First-principles data

formula; symmetry; system; functional; remark; result
Cd2Ge2P3As; C2; -; WC; -; calculated Eg 0.45 eV
Y3RhAgPdGa3; P-6; -; GGA-PBEsol; -; "DOS near EF (about ±0.4 eV) 0.700 states/eV per atom; largest normal-mode wavenumber at the simulation cell's Brillouin-zone center 186.5 cm⁻¹; enthalpy of mixing ΔH_mix from the P-62m end members Y3RhPd2Ga3 and Y3RhAg2Ga3 -2.009 meV/atom"
titanium rhodium silicide (Ti2RhSi2); P4/mbm, tetragonal; Ga_Si, site fraction 1/12; HSE; -; substitution energy E_sub 0.94 eV
ordered TaAs0.4P0.6; P-6m2, hexagonal; B_P (site 2 of 2), site fraction 1/9; GAM; doubtful: it includes the strain energy of another functional's geometry; substitution energy E_sub 2.00 eV